Computed values

Calculations on ZrO2:Al,Ga (P21/c monoclinic), Al on 6.25% and Ga on 6.25% of cation sites, compensating vacancies on 3.12% of O sites (fully relaxed, single Zr28Al2Ga2O62 SQS) with HSE (remark: not checked against measurements) yield a mean electronic dielectric constant of 4.35.
Calculations on Cl on O's site in amorphous In-Ga-Zn oxide (In:Ga:Zn = 1:2:1) (at an O site originally bonded to Zn at 1.99 Å, In at 2.16 Å, Ga at 2.18 Å, In at 2.23 Å, Fermi level at the conduction band minimum, against ½Cl2 and ½O2) with HSE06 (relaxed in HSE06) (remark: a learned potential made the glass; not checked against measurements; one site in one model) yield an E_form, charge state +1 of 2.04 eV.
With RPBE//rev-vdW-DF2, we obtain for C2H2 adsorbed on the silicon-terminated (021) face of the C49 polymorph of TiSi2 (a axis shortest, b axis longest) (remark: the same calculation in rev-vdW-DF2 missed its lab check on binding energies) a harmonic free energy of adsorption at 10 Pa and 200 °C of -0.47 eV, a harmonic free energy of adsorption at 10 Pa and 300 °C of -0.20 eV and a harmonic free energy of adsorption at 10 Pa and 400 °C of 0.06 eV.
With RPBE//rev-vdW-DF2, we obtain for the reaction CH2C(CH)N* + O* → CHC(CH)N* + OH* on the Mo(111) surface an activation energy Ea (reference: reactants adsorbed separately) of 1.32 eV.
Calculations on the surface reaction CH3N(CH3)CH2CN(CH3)CH3_ads → CH3N(CH3)CCH2_ads + N(CH3)2_ads at the Al/Ni-terminated (110) surface of NiAl with rev-vdW-DF2 (remark: this method missed its lab check) yield a forward barrier Ea,fwd, referenced to the adsorbed reactant of 0.67 eV.
With RPBE on rescaled rev-vdW-DF2 geometries, we obtain for Ni substituting for one W atom at a depth of 3.1 Å in W(100) (remark: the same calculation in rev-vdW-DF2 missed its lab check on pure metals) a substitutional defect formation energy E_f (μ_Ni from ferromagnetic bulk Ni, μ_W from bulk W) of 1.21 eV and a segregation energy relative to the equivalent site 4.6 Å below the surface (negative if this site is favored) of 0.08 eV.
Calculations on the etch step (*O)2SiF2 + PF3(g) → (*O)SiF3 + *OPF2 (PF3 breaking the Si-O back bond) on α-quartz SiO2(0001) surface with 9.7 geminal OH groups per nm² (1.44 nm² slab model) with r2SCAN+rVV10 yield a μ⊥(products adsorbed) − μ⊥(initial surface) per cell, positive toward the vacuum of -0.07 e Å.
With DFT-LDA, we obtain for wurtzite-structure AlN alloyed with La at 25% cation-site occupancy, La atoms filling entire columns along c (unstrained Al36La12N48 supercell) (remark: the same calculation in r2SCAN+rVV10 missed its lab check) a piezoelectric coupling coefficient kt^2 of 2.2 %.